First-principles data

180° domain wall on the (31-40) plane in wurtzite ZnO, an IDB* with a kink every 3½ cells, whose step moves those kinks, at +2% biaxial strain across the polar axis / HSE06 on r2SCAN+rVV10 geometries (remark: not checked against measurements) / γDW 141.9 mJ/m² / areal energy barrier for rigid domain-wall motion by one step 48.7 mJ/m²
amorphous TiO2 with 4.1 OH per nm², reaction O-[C6H11]* + Ru(EtCp)2 → O-Ru(EtCp)* + [C6H11]EtCp (Ru(EtCp)2 = bis(ethylcyclopentadienyl)ruthenium) at a full inhibitor layer of 3-hexyne (bound by hexyne + H* → C6H11*; 2.7 per nm²), less one molecule per cell,, 1.46 nm² cell / optB88-vdW//r2SCAN+rVV10 (remark: not checked against measurements; an unconfirmed saddle; one patch of a glass that a learned potential made) / apparent activation energy relative to the separated reactants 0.78 eV / activation barrier from the adsorbed state 2.16 eV
β-Si3N4(0001) surface with OH and NH densities of 6.0 and 6.0 nm⁻², respectively, reaction O-H* + Hf(NO3)4 → O-Hf(NO3)3* + HNO3, 1.50 nm² cell, gas at 10 Pa / transition-state theory on optB88-vdW//r2SCAN+rVV10 (remark: r2SCAN+rVV10 missed its lab check on sticking probabilities; includes a surface proton's move; the slab has a lower form) / Arrhenius activation energy of the surface reaction starting from the adsorbed state at 250 °C 1.01 eV / log10(k/s⁻¹) from the adsorbed state at 250 °C 2.4
gas-phase ion-pair formation e⁻ + GeMeCl → GeCl⁺ + CH3⁻ + e⁻ / CCSD(T)//ωB97X-D3(BJ) (remark: not checked against measurements) / 0 K thermochemical threshold energy 10.03 eV
(0001) surface of α-quartz (SiO2) with 9.7 geminal silanol groups per nm², O atom (bonded to O and Si of the surface) of reacted atomic O (turned into HO2 (with OH from the slab, on Si)), coverage 0.70 per nm² / HSE06 ΔSCF on r2SCAN+rVV10 geometries (remark: its lab check passed, but had no case like this; other products may be lower; less sure, as electrons probably drifted into a level that the hole pulls down) / O 1s BE (vs. E_vac of the adsorbate-free surface, one-point calibration to experiment) 539.28 eV / O 1s core-level shift with respect to the substrate line 1.30 eV
amorphous In-Ga-Zn oxide (In:Ga:Zn = 3:1:1), O atom (neighbours Zn at 1.99 Å (which has 4 O), In at 2.14 Å (6 O), In at 2.23 Å (6 O), In at 2.35 Å (6 O)), defect-free, quenched sample 2, 1 eV broadening, energy scale calibrated to ZnO's measured peak / LAK with a full core hole on r2SCAN geometries (remark: such values missed their lab check; a learned potential made the glass) / leading-edge position of the O K-edge XAS at σ_abs = 0.25 Mb 531.74 eV / centre of gravity of the oxygen K-edge X-ray absorption spectrum over 528–548 eV 538.21 eV / energy position of peak 1 of 3 in the O K-edge X-ray absorption near-edge structure 533.4 eV / O K-edge absorption peak energy (2nd of 3 peaks) 537.2 eV / O K-edge absorption peak energy (3rd of 3 peaks) 539.8 eV
near-interface oxygen vacancy in a-Al2O3/a-InGaZnO4, 1.4 Å into the amorphous Al2O3 from interface 2, total charge 0, reaction: the O vacancy + H2 → 2 H on its cations / HISS + transition-state theory with a kT/h prefactor (remark: one path at one site in one model; not checked against measurements) / log10 of the ZPE-corrected forward rate constant in s⁻¹ at 125 °C -3.9 / log10 of the ZPE-corrected forward rate constant in s⁻¹ at 400 °C 3.2 / log10 of the backward rate constant in s⁻¹, including ZPE correction, at 125 °C -14.7 / log10 of the backward rate constant in s⁻¹, including ZPE correction, at 400 °C -3.2
H atom transfer from adsorbed CH3C(CH3)CH3 to the Al-terminated RuAl(100) surface, leaving CH3C(CH2)CH3* / harmonic transition-state theory on rev-vdW-DF2 (remark: this method missed its lab check on barriers) / log10 k_fwd (s⁻¹) at 200 °C -0.6 / log10 k_fwd (s⁻¹) at 300 °C 1.9 / log10 k_fwd (s⁻¹) at 400 °C 3.6 / log10 of the reverse reaction rate per site in s⁻¹ at unit coverages and 300 °C 4.5
Al(acac)I2* → Al(acac)I* + I* on the Al/Co-terminated CoAl(110) surface, acac: acetylacetonate / optB88-vdW//rev-vdW-DF2 (remark: this method puts whole depositions too far uphill; an adsorbate has partly split; a pose with a barely broken bond is lower) / energy change of the surface reaction, each species adsorbed on its own -0.03 eV
zinc-blende GeSi (space group F-43m), Pt on Si's site / HSE / zero-phonon line (ZPL) for hole capture at q = -1 0.78 eV
substitutional Ti on an Hf site near the amorphous HfO2/amorphous SiO2 interface, 0.4 Å into the amorphous HfO2 from interface 2, at a site bonded to 7 O / HISS (remark: one site in one model; not converged with the cell's size; the same calculation in HSE06 missed its lab check) / effective correlation energy U (negative for negative-U behavior), charge state -1 1.79 eV
tetragonal WSi2 (space group I4/mmm), copper-for-tungsten substitution / RPBE on r2SCAN geometries (remark: not checked against measurements; may not be converged with the cell's size) / heat of solution of copper (references: bulk Cu and bulk W) 2.72 eV
Mo(cyclo[CCHCHCHCH])(CO)2(NO)* on the Mo(110) surface / rev-vdW-DF2 (remark: a ligand is bound by another atom than usual; some starts fell apart, so it may be short-lived) / net Bader charge of the adsorbate -3.60 e / ΔΦ_ads at an area of 1.75 nm² per adsorbate -0.24 eV / highest adsorbate normal-mode frequency (harmonic approximation) 3091 cm-1
low-k organosilicate glass (SiCOH) with a 2:3 CH3:Si ratio (Si27C18O45H54 supercell), reaction Si-CH3 + HCl → Si-Cl + CH4 of one molecule with one Si-CH3 bond, at one 1.85 Å bond picked for a low product, with the attacked Si bonded to 3 O and 1 C, and the leaving C to 3 H and 1 Si at angles of 111°, 111° and 111° to the bond / rev-vdW-DF2 on r2SCAN+rVV10 geometries (remark: the same calculation in r2SCAN+rVV10 missed its lab check on reaction energies; the glass is a bond-switching model) / energy of reaction (referenced to the free gas and pristine glass, with the byproduct desorbed to the gas phase, negative when favorable) -1.06 eV
formation of [In(C5H7O2)(H2O)4]²⁺ and 2 H2O from [In(H2O)6]³⁺ and C5H7O2⁻ in aqueous solution, ligand, in any protonation state: acetylacetonate / r2SCAN-D4/SMD//B3LYP-D4 with no outer waters (remark: the same calculation in ωB97M-V/SMD missed its lab check; the method's mean absolute error on like measurements is 8.8 log units; a structure keeps a stray imaginary mode) / log10 K_assoc at T = 25 °C 20.2
cubic BN (space group F-43m), defect pair of the hydrogen interstitial and a carbon-for-boron substitution, charge +1, C3v symmetry, atom: the defect's H, with 1 N and 1 C as neighbours / r²SCAN / single-atom spring constant k_max along the stiffest direction with all other atoms clamped 25.2 eV/Å² / self-force constant along the middle principal axis with the rest of the lattice frozen 4.64 eV/Å² / self-force constant along the softest principal axis with the rest of the lattice frozen 4.63 eV/Å² / harmonic zero-point energy difference (H minus D) 86 meV
vacancy-compensated Ca-doped Pca2₁ ZrO2, Ca on 9.38% of cation sites and vacancies on 4.69% of O sites, stress-free, one quasi-random Zr29Ca3O61 cell / GGA-PBEsol (remark: not checked against measurements; the polar phase is strongly distorted; uncertain, as one strain is very soft) / bulk modulus K (VRH) 189 GPa / shear modulus (Voigt–Reuss–Hill average) 80 GPa
tetragonal Nb4N3 (space group I4/mmm), W dissolved, rich limits set by the pure elements or spontaneous vacancies, ignoring other compounds / r²SCAN (remark: not checked against measurements; this route is in doubt) / equilibrium interstitial diffusion activation energy Q in the Nb-rich limit, measured from its lowest-energy site 9.34 eV / equilibrium interstitial diffusion activation energy Q in the N-rich limit, measured from its lowest-energy site 10.97 eV
gaseous WOBr3, name: tribromooxotungsten / ωB97M-V//ωB97X-D3(BJ) (remark: not checked against measurements) / vertical ionisation energy (VIE) 8.32 eV / IP_ad 7.96 eV / vertical electron affinity 2.34 eV / adiabatic electron affinity (EA_a) 2.70 eV / VDE of the anion 2.98 eV
gaseous Ir(allyl)2, name: bis(allyl)iridium / ωB97M-V without VV10//ωB97X-D3(BJ) / dipole moment 0.28 D
low-density amorphous structure of InGaZnO4 at 5.53 grams per cubic centimetre, Zn atom (bonded to 3 O; 3.13 Å from the defect) at an O vacancy (charge +2; the missing O was bonded to 1 Ga and 3 Zn; nearest metals Ga at 2.3 Å, Zn at 2.6 Å, Zn at 3.1 Å, Zn at 3.5 Å and Ga at 3.6 Å) / r²SCAN (remark: such values missed their lab check; a learned potential made the glass) / ⁶⁷Zn quadrupole coupling C_Q (eQV_zz/h) 49.0 MHz / electric field gradient asymmetry parameter 0.86
W(110)–monoclinic HfO2(010)–W(110) junction with O added at an areal density of 5.6 nm⁻², O atom (bonded to 2 Hf at 2.00 to 2.06 Å and 1 W at 2.01 Å; 1.9 Å into the monoclinic HfO2(010) from the electrode's outer plane) in a stack / PBEsol ΔSCF on r2SCAN geometries (remark: atoms' shifts narrowly missed their lab check; one small model of the interface; the shift's zero is unsure by a few tenths of an eV) / O 1s CLS vs. mean BE in m-HfO2(010) at 3–5.5 Å from the metal -0.53 eV / O 1s binding energy shift due to initial-state effects, relative to the line averaged over the region of monoclinic HfO2(010) lying 3 to 5.5 Å from the metal -0.14 eV / O 1s binding-energy shift due to final-state screening, relative to the mean line in the monoclinic HfO2(010) at distances of 3 to 5.5 Å from the metal -0.39 eV
an O vacancy near the interface of amorphous HfO2 on amorphous Al2O3, 1.9 Å into the amorphous Al2O3 from interface 2, at a site bonded to 3 Al + 1 Hf / TASK (remark: one site in one model; a metastable level in HSE06; a nearby site is lower; a lower state of another sort isn't counted; not converged with the cell's size; a lower structure may be missing; the same calculation in HSE06 missed its lab check) / E(+2/+1) − EV, with EV of amorphous HfO2 4.15 eV
C (space group Fd-3m), S on C's site, charge +1, 1 unpaired electron / r²SCAN / S-C bond length (3 nearest C atoms) 1.68 Å / S–C bond-stretching stiffness for each of the 3 C atoms closest to S 18.2 eV/Å² / interatomic distance r(S–C) to the 4th closest C atom 1.82 Å / S–C stretching force constant for the 4th nearest C atom 10.1 eV/Å²
orthorhombic PtY2 (space group Pnma), r2SCAN structure, axes b < a < c / r2SCAN + Boltzmann transport with a constant mean free path (remark: not checked against measurements) / [ρ(B) − ρ(0)]/ρ(0) (orbital, B ⊥ J, mean of three axes, Bλ = 100 T nm) 2.5 % / [ρ(B) − ρ(0)]/ρ(0) (orbital, B ⊥ J, mean of three axes, Bλ = 1000 T nm) 53 % / orbital Δρ/ρ (B ∥ I, three-axis average, Bℓ = 100 T nm) 1.0 % / orbital Δρ/ρ (B ∥ I, three-axis average, Bℓ = 1000 T nm) 16 %
sinoite (Si2N2O), defect pair of a nitrogen vacancy and an aluminum-for-silicon substitution, charge -1, spin 1/2, about C1 symmetry, nucleus: O with 2 Si at 1.62 to 1.65 Å, 3.69 Å from the atom with the most spin / HSE / l = 1 component of the spin population in the atom's PAW sphere 0.011 electrons
reaction AlH(CH3)I(a) → AlH(CH3)(a) + I(a) on Al-terminated γ-TiAl(110) / RPBE//rev-vdW-DF2 (remark: this method puts whole depositions too far uphill) / energy change of the surface reaction, each species adsorbed on its own 0.00 eV
Bi (single atom) / free-standing pristine 1L 1H-NbS2 / r2SCAN+rVV10 on rev-vdW-DF2 geometries (remark: this method missed its lab check; noisy, as this method makes the sheet falsely magnetic) / binding energy at the global-minimum site with respect to the free atom, positive if bound 2.09 eV / saddle-point energy for permeation relative to the free atom 3.47 eV
one Li atom on unsupported 1H-MoS2 monolayer at 4% biaxial tensile strain with a closest pair of S vacancies split between the two faces / RPBE on r2SCAN+rVV10 geometries (remark: not checked against measurements) / trans-sheet penetration energy barrier measured from the as-landed position 2.77 eV
H-covered AlN(000-1), reaction SiH4(g) + H* → SiH3* + H2(g) (exchange with a surface group; the molecule's H atom bonds to the surface group's H atom, and the rest of the molecule stays on the surface) at a surface N atom, H on three top atoms in four, 1.00 nm² cell / r2SCAN+rVV10 / q_Bader of the reacting N atom at the TS -2.27 e / q_Bader of the reacting Si atom at the TS 2.85 e
polar orthorhombic (Pca21) ZrO2 with Ba on 3.12% of the cation sites and compensating vacancies on 1.56% of the O sites, (001) film at +3% biaxial strain, one quasi-random Zr31BaO63 cell / DFT-LDA (remark: not checked against measurements) / mean static dielectric constant at fixed strain 28.9 / out-of-plane static dielectric constant at fixed strain 29.9 / one third of the trace of the optical dielectric tensor 5.45 / κ along the long axis a (static, fixed strain) 24.0 / constant-strain static dielectric constant, b-axis component 32.7 / static dielectric constant parallel to the polarization axis c at constant strain 29.9
reaction 3 Ir(CH2CHCH2)(CO)3(g) + SiHCl3(g) + 5/2 H2(g) → Ir3Si(s) + 3 CH3CHCH2(g) + 9 CO(g) + 3 HCl(g) / ωB97M(2) with measured sublimation enthalpies and rev-vdW-DF2's formation energy of the solid (remark: the same calculation in ωB97M-V missed its lab check) / ΔH_rxn(298 K) 4.95 eV